Q: What does HSE06 give for Ti on Mg's site next to a vacancy of Mg in MgO (space group Fm-3m) (charge +1, spin 1/2, about Cs symmetry) (remark: HSE06, which gave the structure, may spread the hole too far)?
A: The N↑ − N↓ summed over all Mg atoms is -0.02 electrons, the N↑ − N↓ summed over all O atoms is 1.02 electrons and the N↑ − N↓ summed over all Ti atoms is 0.00 electrons.